First-principles data

Task: estimate the r²SCAN result for Ti4WCo3 in P4/mmm.
Answer: lattice constant a 3.034 Å and lattice constant c 11.88 Å

Task: estimate the rVV10 result for a sheet of AuI in C2/m (4-layer stack).
Answer: cleavage energy 0.28 J/m2

As measured, CuInS2 (chalcopyrite, I-42d) has an electron affinity of 4.04 eV.
Task: estimate the HSE03+SOC result for the (100) surface of CuInS2 in Pnma (6.4 Å film).
Answer: electron affinity 4.29 eV

Q: What does r²SCAN give for a (11-20) film of RbCrVCl6 (about 9 Å thick, with bromine in place of the outermost chlorine)?
A: The electron affinity is 5.31 eV.

Q: What does GGA-PBEsol give for a neutral missing potassium atom in K2RuO2F4 in C2/m (36-site supercell, all Δμ = 0 relative to the elemental phases)?
A: The formation energy is 4.66 eV.

Q: What does GGA-PBEsol give for a neutral Rb interstitial in RbGeO6I in P312 (27-atom cell, from the pure elements)?
A: The formation energy is -1.07 eV.

Task: estimate the r2SCAN-L result for Ge3Sb2SeTe5 in Cm (remark: doubtful).
Answer: density of states within about 0.4 eV of the Fermi level 0.262 states/eV per atom

Q: What does GGA-PBEsol give for the (100) surface plane of Hf4RuRh3 in I4/mmm (11.3 Å thick layer)?
A: The density of states within about 0.2 eV of the Fermi level is 0.606 states/eV per atom.

Q: What does GGA-PBEsol give for Ti4Ta3CrN6 in C2/m?
A: The volume is 10.7 Å³/atom.

Task: estimate the GGA-PBEsol result for Sc6HfZrO2 in Cm.
Answer: longitudinal speed of sound in a polycrystal 5.571 km/s, transverse speed of sound in a polycrystal 3.140 km/s and elastic Debye temperature 394.3 K

Q: What does PET-OMAD-S (machine-learned potential) give for ordered YIn0.2Al0.8 in P4/mmm?
A: The lowest optical phonon at the zone centre (negative if imaginary) is 59.28 cm⁻¹.

Task: estimate the SevenNet-l3i5 (machine-learned potential) result for La3ScO6 in R-3.
Answer: volume 16.7 Å³/atom

Q: What does HSE give for lutetium substituting for hafnium in Ba2HfSe4 in P2_1/m (1/4 substitution)?
A: The calculated widest gap near the Fermi level is 2.439 eV and the calculated gap between filled and empty levels is 0.000 eV.

Task: estimate the rev-vdW-DF2 result for Sb4SeTe5 in P2/m.
Answer: reflectance at 589 nm 75.00 %, refractive index at 589 nm 3.583, extinction coefficient at 589 nm 6.028, refractive index at 193 nm 1.602 and extinction coefficient at 193 nm 1.353

Q: What does WC give for neutral carbon on the nitrogen site (next to 2 Hf and 4 Nb) in HfNb3C2N2 in Cm (supercell size: 32 atoms)?
A: The density of states within about 0.4 eV of the Fermi level is 0.367 states/eV per atom.

Q: What does r2SCAN+SOC give for scandium substituting for niobium (site 4 of 4) in Nb15Rh in Pm-3m (1/30 substitution)?
A: The density of states within about 0.4 eV of the Fermi level is 1.128 states/eV per atom.